| compound | case | theory | result |
|---|---|---|---|
| free pair of neutral manganese and gallium atoms | lowest-energy state found, μ > 0 for Ga(δ+) polarity | scalar-relativistic r²SCAN | dipole moment (1.2 Å apart) -2.55 D; dipole moment (1.3 Å apart) -0.24 D; dipole moment (1.4 Å apart) -0.38 D; dipole moment (1.5 Å apart) -0.54 D; dipole moment (1.6 Å apart) -0.71 D; dipole moment (1.8 Å apart) -1.01 D |
| free pair of neutral fluorine and xenon atoms | lowest-energy state found, μ > 0 for Xe(δ+) polarity | scalar-relativistic r²SCAN | dipole moment (0.2 Å apart) 3.70 D; dipole moment (0.25 Å apart) 2.85 D; dipole moment (0.3 Å apart) 3.90 D; dipole moment (0.35 Å apart) 2.27 D; dipole moment (0.4 Å apart) -1.16 D; dipole moment (0.45 Å apart) -0.25 D |